DFT (r2SCAN) predicts that RbSrHgBi (F-43m, cubic) has a total magnetic moment per atom of 0.00 μB per atom.